At the PET-OMat-S (machine-learned potential) level, rhombohedral CoNi$_{2}$Mn (R$\bar{3}$m) shows a heat of formation of 0.03 eV atom⁻¹.
At the r2SCAN level, Sr4AsSbBr2 (P2/m) shows a heat of formation of -1.82 eV atom⁻¹.
According to vdW-DF-cx, rhombohedral InB$_{3}$P$_{3}$Sb (R3m) (remark: doubtful: it includes the strain energy of another functional's geometry) has a heat of formation of 0.15 eV atom⁻¹.
At the HSE06 level, monoclinic La$_{2}$LuY$_{3}$Bi$_{6}$ (C2/m) shows a heat of formation of -1.16 eV atom⁻¹.